Calculated properties

## gaseous SeCl2, name: selenium dichloride
PBE0-D3(BJ)//ωB97X-D3(BJ) results
remark: not checked against measurements
vertical ionization energy: 9.23 eV
adiabatic ionization energy: 9.13 eV
vertical electron affinity: 0.80 eV
anion vertical detachment energy: 3.62 eV

## hexagonal YPdIn [P-62m], cell and coordinates from the r²SCAN meta-GGA
LAK results
mean Fermi velocity: 4.90 ×10⁵ m/s

## monoclinic HfO2, complex formed by an interstitial N atom and an interstitial N atom, charge -1, spin 1/2, about Ci symmetry, nucleus: O with 4 Hf at 2.13 to 2.24 Å, 3.97 Å from the atom with the most spin, mean of 2 alike
HSE06 results
principal ¹⁷O hyperfine value (smallest in size): -1.75 MHz
principal ¹⁷O hyperfine value (middle in size): -1.87 MHz
principal ¹⁷O hyperfine value (largest in size): -5.18 MHz
core-polarization part of the isotropic ¹⁷O hyperfine coupling: 0.80 MHz

## amorphous In-Ga-Zn oxide (In:Ga:Zn = 1:3:2), Ga atom (neighbours O at 1.85, 1.89 and 1.92 Å; nearest metal Ga at 2.85 Å; 1.82 Å from the defect) with the most spin in its sphere at an O vacancy holding one H (charge 0; as H on metal; the missing O was bonded to 2 Ga and 1 Zn; nearest metals Ga at 1.7 Å, Ga at 1.8 Å, Zn at 2.0 Å, Ga at 3.5 Å and Zn at 3.6 Å)
r2SCAN results
remark: not checked against measurements; a learned potential made the glass; this method's Ga and In couplings were 30 to 70% too small in two measured radicals; the isotropic part lacks core polarization; this form is never the stable one in HSE06
isotropic ⁶⁹Ga hyperfine coupling: 2904 MHz
principal ⁶⁹Ga hyperfine value (smallest in size): 2822 MHz
principal ⁶⁹Ga hyperfine value (middle in size): 2823 MHz
principal ⁶⁹Ga hyperfine value (largest in size): 3067 MHz

## a-In–Ga–Zn–O with cation ratio In:Ga:Zn = 1:1:4, H atom (neighbours Zn at 1.67 Å (which has 3 O), Zn at 1.74 Å (4 O); nearest O at 2.59 and 2.69 Å) at interstitial H (charge -1; as H on metal; nearest metals Zn at 1.7 Å, Zn at 1.7 Å, In at 2.8 Å, Ga at 3.0 Å and Zn at 3.4 Å)
HSE06 on r2SCAN geometries results
remark: such values missed their lab check, which had only other elements; a learned potential made the glass; usually not the lowest form at this charge
quadrupole coupling C_Q of ²H: 0.053 MHz
field-gradient asymmetry η: 0.42

## MgZn2-type KAg2, cell and coordinates from the r²SCAN meta-GGA
PBEsol + Boltzmann transport with a constant mean free path results
remark: the same calculation in r2SCAN missed its lab check
apparent carrier density from the size of the mean Hall coefficient at 295 K: 2.99 ×10²² cm⁻³
Hall mobility at 295 K per nm of mean free path: 1.03 cm²/(V s)

## single Co atom adsorbed on the Mo(110) surface at a biaxial tensile strain of 3%
PBEsol results
remark: not checked against measurements; functionals disagree on its spin
hopping diffusion barrier in the easiest direction: 0.514 eV

## CH2F2 adsorbed on α-cristobalite SiO2(101) with 2.4 × 10¹⁴ OSiMe3 and 2.4 × 10¹⁴ OH per cm², molecular adsorbate, areal density 0.61 nm⁻²
HSE06-D3//r2SCAN+rVV10 results
remark: not checked against measurements; one of several forms of this termination
adsorption energy (negative if bound): -0.39 eV

## InGaZnO4 (amorphous), O atom (bonded to 1 In and 2 Ga; 3.78 Å from the defect) at interstitial H (charge -1; as H on metal; nearest metals Zn at 1.7 Å, In at 1.8 Å, Zn at 2.8 Å, In at 2.8 Å and Ga at 2.9 Å)
r2SCAN results
remark: such values missed their lab check; a learned potential made the glass; usually not the lowest form at this charge
quadrupole coupling C_Q of ¹⁷O: 4.55 MHz
field-gradient asymmetry η: 0.27

## Ir(111), with a quarter layer of O in fcc hollows (2×2), surface Ir atom (bonded to 9 Ir, and to O of the adsorbate; 1.2 Å below the adsorbate-free surface's top heavy atom) beside adsorbed atomic O, coverage 0.98 per nm²
r2SCAN on r2SCAN+rVV10 geometries results
Bader charge of Ir (ground state): 0.19 e
Bader charge of Ir (with the core hole, counting its charge): 0.03 e

## SiBrCH3/NbSi2(10-12) (Si-terminated)
RPBE//rev-vdW-DF2 results
remark: the same calculation in rev-vdW-DF2 missed its lab check
formation energy (against CH4(g), SiH4(g), HBr(g) and H2(g)): -0.44 eV

## clean AlN(10-10) surface, O atom (in ClMoO2; bonded to Mo) of the adsorbed product of the step MoO2Cl2 → MoO2Cl* + Cl*, θ = 1.08 nm⁻²
r2SCAN+rVV10 results
remark: the product may have lower forms
bond length O-Mo: 1.67 Å
height above the adsorbate-free surface's top heavy atom: 2.6 Å

## aqueous cleavage of the Si-N bond of Si(OH)3-N(SiH3)2 (a cluster model of silicon nitride) by NH2OH (by its O), extra explicit waters: 3, etchant: 1 M, mechanism: associative
PBE0-D3(BJ)/SMD//B3LYP-D4 results
remark: this method missed its lab check
Gibbs energy of the reactant complex relative to the separated reactants (25 °C): 8.9 kJ/mol
Gibbs energy of the first transition state relative to the separated reactants (Si-O forms, 25 °C): 49.7 kJ/mol
Gibbs energy of the first intermediate relative to the separated reactants (adduct, 25 °C): 45.5 kJ/mol
Gibbs energy of the second transition state relative to the separated reactants (H transfer, 25 °C): 76.4 kJ/mol
Gibbs energy of the second intermediate relative to the separated reactants (adduct, 25 °C): 62.2 kJ/mol
Gibbs energy of the product complex relative to the separated reactants (25 °C): -0.1 kJ/mol

## a-Al2O3-coated a-InGaZnO4, Al atom (bonded to 4 O at 1.75 to 1.80 Å; 3.2 Å from the defect's centre; 0.4 Å into the amorphous Al2O3 from the interface) at interstitial H (charge +1; 2.2 Å into the amorphous InGaZnO4 from the interface) in a stack
HSE06 results
remark: one small model of the interface; includes a wider rearrangement of the stack
intrinsic-atomic-orbital (IAO) charge of Al (ground state): 1.32 e

## bare Cu(111), reaction C2F3O2* → CF3* + CO2 at a full inhibitor layer of CF3COOH (bound by CF3COOH → C2O2F3* + ½ H2; 6.1 per nm²), 1.48 nm² cell
RPBE//r2SCAN+rVV10 results
remark: r2SCAN+rVV10 missed its lab check on layers' densities and losses; other bonds change too; the gaseous product is hardly bound there
reaction energy (to the adsorbed products): 2.88 eV

## hcp Co [P63/mmc], substitutional Mn dopant
RPBE results
remark: this method missed its lab check
relaxation volume: 0.5 Å³
slope of the formation energy with tensile biaxial strain in the (001) plane: -27 meV/%
slope of the formation energy with tensile strain under uniaxial stress along [100]: -8 meV/%